Compound, Space group, Case, Functional, Remark, Result
*Al(C2H5)3 → *Al(C2H5)2 + *C2H5 on the Al-terminated (10-11) facet of Ni2Al3, -, -, r2SCAN+rVV10//rev-vdW-DF2, "the same calculation in rev-vdW-DF2 missed its lab check; no saddle, as the path falls straight to the products; a reactant or product has no intact minimum", E_max(proposed path) − E(gas-phase reactant) -1.59 eV
gaseous GaCl2I, -, name: dichloroiodogallium, binary-encounter-Bethe (BEB) theory on G0W0 levels//ωB97X-D3(BJ), not checked against measurements, 12 eV total electron ionisation (EI) cross-section 0.492 Å²; 15 eV total electron ionisation (EI) cross-section 2.74 Å²; 20 eV total electron ionisation (EI) cross-section 6.42 Å²; 30 eV total electron ionisation (EI) cross-section 10.9 Å²; 50 eV total electron ionisation (EI) cross-section 13.9 Å²; 70 eV total electron ionisation (EI) cross-section 14.3 Å²
AlN(10-10) with one OH on each surface Al atom and one H on each surface N atom, -, "intact adsorbed SiH2Cl2, coverage 1.08 per nm²", r2SCAN on r2SCAN+rVV10 geometries, "the surface is metastable, as it has a lower form", change in vacuum level on adsorption (after minus before) 0.83 eV
amorphous Ga-Zn oxide (Ga:Zn = 5:1), -, "O atom (bonded to 3 Ga; 3.38 Å from the defect) at interstitial H (charge -1; as a hydroxyl; nearest metals Ga at 2.4 Å, Ga at 2.5 Å, Ga at 2.6 Å, Ga at 2.6 Å and Ga at 2.9 Å)", LAK on r2SCAN geometries, such values missed their lab check; a learned potential made the glass; metals trap two of the electrons; includes a lasting rearrangement of the glass, ¹⁷O quadrupole coupling C_Q (eQV_zz/h) 4.87 MHz
(0001)-oriented β-Si3N4 with 6.0 NH2 and 6.0 NH surface species per nm², -, "band of the symmetric N-H stretch of hydrogen-bonded NH2 bonded to Si (one mode per cell) at the reacting site after the step N-H* + RuCp2 → N-Ru(C5H5)* + CpH, 1.5 nm² cell", PBEsol, such values missed their lab check in r2SCAN+rVV10; the product may have lower forms, harmonic frequency 3318 cm^-1
tantalum disilicide, P6222, "suspended (10-10)-oriented film, 0.78 nm in thickness,, 11 atomic layers, both faces Si-terminated and cut 0.66 Å above the next Si layer, 300 K, current along [1-210], by projection on atomic spheres", r2SCAN, -, proportion of the total ballistic conductance G_bal in atomic plane 7 from the top (a plane of silicon) 2.2 %; proportion of the total ballistic conductance G_bal in atomic plane 8 from the top (a plane of silicon) 2.8 %; proportion of the total ballistic conductance G_bal in atomic plane 9 from the top (a plane of tantalum) 24.9 %; proportion of the total ballistic conductance G_bal in atomic plane 10 from the top (a plane of silicon) 2.7 %; proportion of the total ballistic conductance G_bal in atomic plane 11 from the top (a plane of silicon) 10.3 %
"(2×2)-O/Ru(0001) (0.25 ML, hcp hollow)", -, "C atom (in a molecule with no bond to the surface; bonded to 3 H and Si; C-Si 1.86 Å; one of 2 alike) of intact adsorbed SiMe3(OEt), coverage 0.99 per nm²", r2SCAN+rVV10, -, r(C-H) 1.09 angstrom; vertical position with respect to the top non-H surface atom prior to adsorption 3.3 angstrom
the reaction Al(CH3)2Cl* + ZrCl4* → Al(CH3)2Cl2* + ZrCl3* on Al-terminated D023-ZrAl3(110), -, -, RPBE//rev-vdW-DF2, this method puts whole depositions too far uphill, reaction energy with each species adsorbed separately 0.50 eV